- orthorhombic WFeSi in Pnma, #62: DFT (r2SCAN) shear modulus G 132.5 GPa, Young's modulus (Y) 334 GPa
- trigonal NaEu2Cl6 in P-3, #147: DFT (r2SCAN) magnetic moment 1.44 μ_B/atom
- hexagonal Rb2OsNbO6 in P-6m2, #187: DFT (r2SCAN) magnetic moment 0.00 μ_B/atom
- monoclinic Ba2GdMoO6 in C2/m, #12: r2SCAN+U ρ_calc 6.83 g/cm^3, energy above the convex hull of competing phases -25 meV/atom